gaseous InH3, name: indium trihydride by binary-encounter-Bethe (BEB) theory on G0W0 levels//ωB97X-D3(BJ) (remark: not checked against measurements) → total electron-impact ionization cross section at 100 eV 5.58 Å², total electron-impact ionization cross section at 200 eV 4.52 Å², total electron-impact ionization cross section at 500 eV 2.78 Å², total electron-impact ionization cross section at 1000 eV 1.73 Å²
gaseous Al(nPr)Cl2, name: dichloro(propyl)aluminium by binary-encounter-Bethe (BEB) theory on G0W0 levels//ωB97X-D3(BJ) (remark: not checked against measurements) → total electron-impact ionization cross section at 100 eV 17.5 Å², total electron-impact ionization cross section at 200 eV 13.4 Å², total electron-impact ionization cross section at 500 eV 7.69 Å², total electron-impact ionization cross section at 1000 eV 4.60 Å²